At the B3LYP-D4/C-PCM level, the second transition state in the aqueous cleavage of the Si-Si bond of SiH2(OH)-SiH2SiH3 (a cluster model of silicon) by OH⁻ (3 further explicit waters, etchant at 1 mol/L, associative path; at this point: Si-Si breaks) shows a Si-Si distance (bond to the leaving group) of 2.897 Å and a magnitude of the imaginary frequency of 73 cm-1. According to optB88-vdW//rev-vdW-DF2, the reaction Ru(tmm)(CO)* → Ru(tmm)* + CO* on Ru(10-11) (tmm: trimethylenemethane) (remark: this method puts whole depositions too far uphill) has a reaction energy (each species adsorbed separately) of -0.09 eV. At the PBE0-D3(BJ)//ωB97X-D3(BJ) level, the gas-phase dissociative electron attachment e⁻ + SiI(OMe)3 → Si(OMe)3 + I⁻ (remark: not checked against measurements) shows a thermochemical threshold energy at 0 K of 0.60 eV. According to harmonic transition-state theory on r²SCAN+rVV10//rev-vdW-DF2, the reaction SiO* → O* + Si* on Mo(110) precovered with 16.9 Si per nm² (1.12 nm² cell) (remark: the same calculation in rev-vdW-DF2 missed its lab check on clean surfaces' barriers; the surface itself rearranges; the layer rearranges into a higher form than its reference, and a lower one may exist; the barrier may be too high, as the path starts above the reactants' lowest state) has a log10 of the backward rate constant in s⁻¹ (300 °C, per site at unit coverages) of 5.7. At the RPBE on rescaled r²SCAN geometries level, a free-standing 0.48 nm diameter [001] nanowire of Mo2N (dimolybdenum nitride) [#141] (12 atoms per repeat, as Mo8N4) (remark: not checked against measurements) shows an excess energy over the bulk crystal (0 K) of 1.310 eV/atom and an excess energy per nominal surface area (0 K) of 2.08 J/m². At the HSE06 on r²SCAN geometries level, an O atom (bonded to 1 Ga and 3 Zn at 1.85 to 2.07 Å) in amorphous gallium zinc oxide with an atomic Ga:Zn ratio of 1:2 (defect-free, quenched sample 1) (remark: such values missed their lab check; a learned potential made the glass) shows a quadrupole coupling C_Q of ¹⁷O of -2.51 MHz. According to B3LYP-D4/C-PCM, the reaction in water in which HF, acting with acetic acid, cleaves the Ge–Si bond of a GeH2(SiH3)-SiH3 cluster used to model SiGe (3 further explicit waters, etchant at 1 mol/L, its parts already together, direct path with no adduct) (remark: this method missed its lab check; ωB97M-V's barriers for Ge and SiGe are far above those from measured etch rates) has a Gibbs energy rise at 25 °C (between the two points that set ωB97M-V's barrier) of 175.9 kJ/mol. According to r2SCAN meta-GGA, a Si dangling bond (backed by three Si) near the interface of HfO2/SiO2 on Si(001) (0.4 Å into the Si from interface 1, the upper (001) face of Si against SiO2, total charge +1, reaction: Si-H → bare Si + H in a nearby bond) (remark: one path at one site in one model; the products have a lower arrangement; the same calculation in HSE06 missed its lab check) has a reverse barrier of 0.57 eV.